DFT results

tetragonal CsHgI6PdRb in P4_2/mmc, #131 | DFT (PBE) | volume per atom: 44.6 Å³ per atom
eta-Cu2In | MACE-MPA-0 (machine-learned potential) | volume per atom: 15.5 Å³ per atom